Task: estimate the DFT-PBEsol result for tetragonal V-Au compound VAu3 (I4/mmm, no. 139) (remark: not the ground state).
Answer: E_form 0.0 eV atom⁻¹